At the AM05 level, an indium-on-bismuth substitution (InBi) (next to 8 Bi and 4 Sr) in SrCaBi₆ (P4/mmm, No. 123) (1 in 24) (remark: doubtful) shows a DOS near EF (about ±0.4 eV) of 0.513 states/eV per atom.
According to GGA-PBEsol, a neutral gold monovacancy (VAu) (site 1 of 5) in BaCaAu₁₀ (Pmmm, No. 47) (24-atom cell) has a DOS near EF (about ±0.4 eV) of 0.343 states/eV per atom.
According to DFT-LDA, a niobium-on-hafnium substitution (NbHf) (6-fold site) in Hf₂TaS₅Te (P3m1, No. 156) (1 in 8) has a DOS near EF (about ±0.4 eV) of 0.420 states/eV per atom.
According to DFT-LDA, a neutral nitrogen monovacancy (VN) (2-fold site) in In₄Al₂N₃P₃ (Cm, No. 8) (36-atom cell) has a DOS near EF (about ±0.4 eV) of 0.162 states/eV per atom.
At the HSE12s level, Ge substituting for Sb in Al2AsSb (C2/m) (1 in 18) shows a DOS near EF (about ±0.4 eV) of 0.314 states/eV per atom.
According to vdW-DF3-opt2, MgY₃Zn₄ (R3̄m, No. 166) has a DOS near EF (about ±0.4 eV) of 0.646 states/eV per atom.
At the GGA-PBEsol level, Zn substituting for Ga in LaCo3Ga2 (P6/mmm) (1 in 12) shows a DOS near EF (about ±0.4 eV) of 1.093 states/eV per atom, a spin polarisation of the electronic states near the Fermi level of -20.38 %, a total magnetic moment per cell of 3.277 μB and a maximum site-projected spin moment of 0.535 μB.
According to HSE, a niobium-on-tantalum substitution (NbTa) in Ta₄CuGa (P4/mcc, No. 124) (1 in 16) has a DOS near EF (about ±0.4 eV) of 0.568 states/eV per atom.
At the r²SCAN level, a cadmium-on-magnesium substitution (CdMg) in Mg₂MoPd₉ (P4/mmm, No. 123) (1 in 8) shows a DOS near EF (about ±0.4 eV) of 0.723 states/eV per atom.
At the GGA-PBEsol level, an arsenic-on-silicon substitution (AsSi) (site 3 of 4) in SnGe₅Si₂ (P3m1, No. 156) (25% As) shows a DOS near EF (about ±0.4 eV) of 0.195 states/eV per atom.
At the HSE level, V6CrOs4Ru (Imm2) shows a DOS near EF (about ±0.4 eV) of 0.800 states/eV per atom and an E_mix (ref. V₆CrRu₅ and V₆CrOs₅, both Immm) of -5.931 meV/atom.
At the r2SCAN+SOC level, neutral antisite tungsten on the titanium sublattice (WTi) (next to 8 Ti and 6 W) in Ti₃W₅ (C2/m, No. 12) (24-atom cell) shows a DOS near EF (about ±0.4 eV) of 0.876 states/eV per atom.